DFT results

| compound | symmetry | system | functional | remark | result |
|---|---|---|---|---|---|
| zincblende GaSb | F-43m, #216 | point defect V(Sb), total magnetization (μB): 0 for q = +1, 1 for q = 0 | HSE06 hybrid DFT | one charge is never the lowest (negative U); such values missed their lab check | lattice relaxation energy in charge state +1, starting from the relaxed structure of charge state 0 0.38 eV; lattice relaxation energy in charge state 0, starting from the relaxed structure of charge state +1 0.31 eV |
| 4H-CSi | - | Si(C)-H(i), hexagonal C site, spin moment 1 μB in charge state 0 and 0 μB in charge state -1, metastable in charge state -1 | HSE06 hybrid DFT | one charge is never the lowest (negative U); such values missed their lab check | emission linewidth at 0 K for hole capture by the -1 charge state 0.49 eV |